DFT results

According to r²SCAN with HSE06 band edges, P on Si's site in α-quartz SiO2 (P3221) (in the growth that favours it most, with chemical potentials relative to the elements of 0 eV for P and -2.63 eV for Si) (remark: not checked against measurements) has a formation energy with Fermi level at valence band top (charge +1) of -3.66 eV, a formation energy with Fermi level at valence band top (charge 0) of 2.69 eV, a formation energy with Fermi level at valence band top (charge -1) of 8.18 eV and a formation energy with Fermi level in mid gap of 0.24 eV.
At the scalar-relativistic MP2 level, an isolated pair of neutral Ni and Re atoms (lowest electronic state found, head-on collision, by centre-of-mass energy) (remark: not checked against measurements; lacks spin-orbit coupling, which matters here; less sure, as one determinant describes the pair poorly) shows a distance of closest approach (at 100 eV) of 1.065 Å.